Simulation summary

crystal; space group; method; result
HfSnS4; C2/m; r2SCAN+D3(BJ); volume 23 Å³ per atom
HfZrN; P2/m; r2SCAN+SOC; density of states within about 0.4 eV of the Fermi level 0.629 states/eV per atom